Computed values

harmonic transition-state theory on optB88-vdW//rev-vdW-DF2 predicts that the reaction of 1,3-cyclohexadiene (chd*) to cyclo[CH₂CHCHCHCHCH]* + H* on F-covered Rh(111) with 9.9 F per nm² (1.01 nm² cell, chd: 1,3-cyclohexadiene) (remark: the same calculation in rev-vdW-DF2 missed its lab check on clean surfaces' barriers; any barrier to entering the layer is left out; may be too fast, as any rise to the separated fragments isn't counted) has a base-10 logarithm of the reaction probability per incident gas molecule at 300 °C, if not blocked by the layer of 0.0.
HSE06 on r2SCAN geometries gives an O atom (neighbours Zn at 2.05 Å (which has 4 O), In at 2.10 Å (4 O), In at 2.15 Å (6 O), In at 2.17 Å (4 O); 2.68 Å from the defect) at an O vacancy with one H 2.2 Å away (charge -1; as H on metal; the missing O was bonded to 3 In and 1 Ga; the metals nearest to the vacant site are Ga at 1.6 Å, In at 2.2 Å, In at 2.5 Å, In at 2.5 Å and Ga at 3.4 Å) in a-In–Ga–Zn–O with cation ratio In:Ga:Zn = 2:1:2 (remark: such values missed their lab check; a learned potential made the glass; it may ionize in a larger cell; metals trap two of the electrons, and in HSE06 such forms are almost never as stable as charge +1) a ¹⁷O quadrupole coupling C_Q (eQV_zz/h) of -1.75 MHz and an asymmetry parameter η of the electric field gradient tensor of 0.12.
r²SCAN predicts that a Si vacancy near the Si₂N₂O/Si(001) interface (in Si, 3.5 Å from interface 2, site coordinated by 4 Si, EF at the Si VBM, chemical potential referenced to Si) (remark: one site in one model; includes a wider rearrangement of the stack; its rebonding leaves an atom further out short of a bond; not checked against measurements) has a formation energy (q = +2) of 2.84 eV and a formation energy (q = +1) of 2.24 eV.
HSE06 gives a complex of a Sc atom occupying a Hf lattice site and an O vacancy (Sc_Hf–V_O) in ordered Hf₀.₅Zr₀.₅O₂ [Pc] (polar orthorhombic phase, Hf and Zr in alternate (001) planes, charge 0, spin 1/2, on the O site with 2 Hf and 1 Zr at a mean 2.11 Å, about C1 symmetry, nucleus: O with 2 Hf at 2.09 to 2.34 Å and 2 Zr at 2.18 to 2.22 Å, 2.22 Å from the atom with the most spin) (remark: the sign means little, as η is near 1) a ¹⁷O quadrupolar coupling constant CQ of -0.97 MHz and a ηQ of 0.95.
PBEsol ΔSCF on HSE06 geometries predicts that a Si atom (bonded to 4 O at 1.61 to 1.62 Å; bonded to the added O; 3.4 Å into the amorphous SiO2 from the interface) at interstitial O (charge -1; spin moment 1 μB; 4.1 Å into the amorphous SiO2 from the interface) in a stack of compressively strained SiO₂/Si(001) (1.5% biaxial) (remark: atoms' shifts narrowly missed their lab check; one small model of the interface; includes a wider rearrangement of the stack; atoms move off their sites; a lower structure may be missing; the frozen core made Si's shifts 12% too large in test molecules; not converged with the cell's size) has a Si 2p core-level shift in the initial-state approximation, with respect to the same atom in the absence of the defect of -0.30 eV.
r2SCAN-D4//rev-vdW-DF2 gives solid C7H21B3ClN5 (SMILES CN(C)B1N(C)B(Cl)N(C)B(N(C)C)N1C) (molecular crystal, SG P21/c, 4 f.u./primitive cell) (remark: the same calculation in rev-vdW-DF2 missed its lab check on differences between like compounds) a magnitude of the static lattice energy (vibrations neglected) of 104.1 kJ mol⁻¹, a sublimation enthalpy at 298 K from the static energy with a −2RT correction of 99.1 kJ mol⁻¹ and a D4 dispersion contribution to the static sublimation energy of 66.5 kJ mol⁻¹.
PBEsol on HSE06 geometries predicts that a Ta atom occupying a Ga lattice site (Ta_Ga) in wurtzite GaN [P6₃mc] (charge +1, spin 1/2, about Cs symmetry, nucleus: Ga with 4 N at 1.93 to 1.97 Å, 3.28 Å from the atom with the most spin, mean of 2 alike) (remark: the isotropic part lacks core polarization) has an A_iso(⁶⁹Ga) of 40.1 MHz and an anisotropic part (A∥ − a_iso)/2 of the ⁶⁹Ga hyperfine interaction of 1.70 MHz.
r2SCAN-D4/SMD//B3LYP-D4 predicts that the aqueous cleavage of the Ge-O bond of Ge(OH)3-OGe(OH)3 (a cluster model of GeO2) by water (4 further explicit waters, in pure water, associative path) (remark: this method missed its lab check; the change with temperature is unreliable) has a decadic logarithm of the Eyring–Polanyi rate per bond in s⁻¹ at 80 °C in neat water of 6.1 and a decadic logarithm of the Eyring–Polanyi rate per bond in s⁻¹ at 160 °C in neat water of 5.0.
rev-vdW-DF2 on r2SCAN+rVV10 geometries gives the reaction As-Se + H2 → As-H + H-Se of one molecule with one As-Se bond in amorphous As₂Se₃ network (breaking one 2.44 Å bond, chosen for its low saddle-point energy, between an attacked As with 3 Se ligands and a leaving Se linking 2 As at an angle of 84°) (remark: barely checked against measurements; a learned potential made the glass; other bonds change too; probably about 0.2 eV too low, to judge by coupled cluster on molecules) a barrier height ΔE‡ relative to the infinitely separated molecule and glass of 1.01 eV and a barrier to reaction from the molecule's energetically most favourable state beside the bond of 0.76 eV.
r2SCAN+rVV10 gives Ce-doped antipolar orthorhombic Pbca Hf₀.₅Zr₀.₅O₂ with 12.5% of the cation sites occupied by Ce (εxx = εyy = -2% referred to the polar phase's (111) plane, this phase's own lowest-energy orientation, one SQS realization, Hf₁₄Zr₁₄Ce₄O₆₄) a mean Bader net atomic charge on cerium of 2.41 e, a mean Bader net atomic charge on hafnium of 2.73 e, a mean Bader net atomic charge on zirconium of 2.69 e and a mean Bader net atomic charge on oxygen of -1.33 e.
r2SCAN+rVV10 predicts that wurtzite AlN with Mg on 12.5% of the cation sites and Hf on 12.5% of the cation sites, with the dopants filling adjacent basal planes in turn (stress-free, Al36Mg6Hf6N48 cell, uniform polarization reversal through the layered hexagonal structure) (remark: not checked against measurements) has a ferroelectric switching energy barrier of 169.2 meV per formula unit, a total energy change on polarization reversal with the dopant configuration frozen of 0.0 meV per formula unit and a Ps = ΔP/2 along the c axis of 127.5 μC cm⁻².
rev-vdW-DF2 gives an ordered monolayer of the carboxylic acid C8H8O2 (R-COOH → RCOO* + ½ H2, R = benzyl) on Co(0001) (clean surface) (molecular coverage 3.81 nm⁻², 2 per periodic cell) (remark: not checked against measurements) a reaction energy per molecule relative to the uncoated surface and gas-phase molecules (negative = favorable) of -1.50 eV, a reaction energy per unit area relative to the uncoated surface and gas-phase molecules (negative = favorable) of -5.7 eV/nm² and a work function of the unfunctionalized surface of 5.23 eV.
rev-vdW-DF2 predicts that an ordered monolayer of the thiol C11H24OS (R-SH → RS* + ½ H2, R = 11-hydroxyundecyl) on bare Ag(111) (3.97 molecules per nm², 2 per cell) (remark: this kind of calculation missed its lab check; without the metal adatoms that real thiolates bind; such changes were mostly too negative) has a change in work function after coating (Δφ) of -0.38 eV.
HISS gives P on Si's site next to a vacancy of Si in zinc-blende SiGe [F-43m] (an ordered alloy, net spin 0 μB at charge +1 and 1 μB at charge 0) (remark: the same atoms are lower as another defect; the spin is unsure; this method missed its lab check) a (+/0) defect level above the top of the valence band of 0.18 eV and a (+/0) defect level below the bottom of the conduction band of 1.17 eV.
PBEsol ΔSCF on r2SCAN+rVV10 geometries gives a C atom (in CH3; bonded to 3 H, and to P of the surface) of reacted InMe3 (split into C2H6In (on In and P) and CH3 (on P)) on bare, unpassivated (110) InP (areal coverage of 0.68 per square nanometer) (remark: not checked against measurements; other products may be lower) a ΔBE(C 1s) vs. C bonded to 3 H and In in InMe3(g) of 0.06 eV.
rev-vdW-DF2//r2SCAN+rVV10 gives the etch reaction 1/2 La2O3(s) + 3 Htfac(g) → La(tfac)3(g) + 1.5 H2O(g) (tfac = trifluoroacetylacetonate) of bulk La2O3 [P-3m1] (remark: only r2SCAN+rVV10 has a lab check's verdict) an overall reaction energy, normalized per atom removed of -0.47 eV.